At the r2SCAN+rVV10 on rescaled r2SCAN geometries level, He trapped at a vacancy of Ni in Ni2Al3 [P-3m1] (He next to 8 Al and 5 Ni, including the vacancy's formation, He taken from He gas, removed Ni referred to the pure element) (remark: not checked against measurements; a site further from the vacancy may bind it more) shows a solution energy (without zero-point energy) of 3.83 eV and a solution energy (with zero-point energy from r2SCAN) of 3.93 eV.
According to r2SCAN+rVV10, the ligand transfer F* + SiHCl(CH3)2 → Cl* + SiHF(CH3)2, which hands Cl to a top Ga atom (originally bonded to 5 F) on amorphous GaF₃ (in-plane supercell area: 1.39 nm2) (remark: one site of one small amorphous model) has a zero-point correction to the activation barrier (from the adsorbed state) of -0.01 eV, a zero-point correction to the transition-state energy (relative to the separated reactants) of 0.02 eV, a zero-point correction to the adsorption energy before reaction of 0.03 eV and a zero-point correction to the reaction energy (from the separated reactants to the separated products) of 0.00 eV.
According to HSE06 (partly with r2SCAN force constants) + T-matrix and Boltzmann transport, interstitial Mg in alpha-Ga2O3 [R-3c] (charge +2, no free-carrier scattering, 1e20 defects/cm³) (remark: the same calculation in r2SCAN missed its lab check on dopants that give free carriers; the defect's scattering is probably a little low) has a mean phonon-defect scattering rate from the force-constant change alone (1.5 THz) of 4.7 ns⁻¹, a mean phonon-defect scattering rate from the force-constant change alone (2 THz) of 17 ns⁻¹, a mean phonon-defect scattering rate from the force-constant change alone (3 THz) of 150 ns⁻¹, a mean phonon-defect scattering rate from the force-constant change alone (4 THz) of 150 ns⁻¹, a mean phonon-defect scattering rate from the force-constant change alone (6 THz) of 120 ns⁻¹ and a mean phonon-defect scattering rate from the force-constant change alone (8 THz) of 190 ns⁻¹.
According to r2SCAN, a Ga atom (bonded to 4 O; 3.27 Å from the defect) at interstitial H (charge -1; as H on metal; nearest metals In at 1.8 Å, In at 1.9 Å, Zn at 3.0 Å, In at 3.2 Å and Ga at 3.2 Å) in amorphous 3:2:1 indium-gallium-zinc oxide (remark: such values missed their lab check; a learned potential made the glass; usually not the lowest form at this charge; includes a lasting rearrangement of the glass) has a quadrupole coupling C_Q of ⁷¹Ga of 21.3 MHz and a field-gradient asymmetry η of 0.23.
According to ωB97X-V, the transition state of the gas-phase protolysis Ni(acac)2 + HI → Ni(acac)I + Hacac (triplet path; Hacac: acetylacetone (enol), acac: acetylacetonate) has a Ni-O distance (breaking bond) of 1.96 Å, a Ni-O Mayer bond order (breaking bond) of 0.85, a H-I distance (breaking bond) of 1.87 Å, a H-I Mayer bond order (breaking bond) of 0.66, a Ni-I distance (forming bond) of 3.84 Å and a Ni-I Mayer bond order (forming bond) of 0.06.
According to ωB97M-V/SMD//B3LYP-D4 with no outer waters, the TiO(C₂H₃NO₂)(OH)₂²⁻ ion in water solution (distorted square pyramidal, singlet, ligand bound by 1 O on N and 1 carbonyl O; ligand, in any protonation state: acetohydroxamate) has a HOMO energy of -7.872 eV, a LUMO energy (may be a diffuse state) of 0.926 eV, a continuum solvation energy of -894.6 kJ/mol and a dipole moment (about the center of mass) of 9.89 D.
According to r2SCAN, an O atom (bonded to 2 In and 1 Ga; 2.21 Å from the defect) at an O vacancy (charge +2; the missing O was bonded to 1 In and 2 Ga; nearest metals Ga at 2.3 Å, Ga at 2.4 Å, In at 2.6 Å, Zn at 2.8 Å and Ga at 3.1 Å) in amorphous 2:3:1 indium-gallium-zinc oxide (remark: not checked against measurements; a learned potential made the glass; includes a lasting rearrangement of the glass; without the cell's charged background, about 0.2 eV higher per unit of positive charge; with the core hole its sign may differ) has an initial-state O 1s binding-energy shift (relative to its element's mean in the defect-free film) of -0.20 eV and an initial-state O 1s binding-energy shift (relative to the same atom without the defect) of 0.31 eV.
According to r2SCAN, a free-standing 3.95 nm thick (110) film of osmium monosilicide [Pm3̄m, No. 221] (decomposed using atomic-sphere projections, conduction along [001] at 300 K, film of 19 atomic planes) has a share of the ballistic conductance (layer 1 from the top, Os/Si) of 13.1 %, a share of the ballistic conductance (layer 2 from the top, Os/Si) of 5.7 %, a share of the ballistic conductance (layer 3 from the top, Os/Si) of 5.0 %, a share of the ballistic conductance (layer 4 from the top, Os/Si) of 4.0 %, a share of the ballistic conductance (layer 5 from the top, Os/Si) of 3.9 % and a share of the ballistic conductance (layer 6 from the top, Os/Si) of 4.1 %.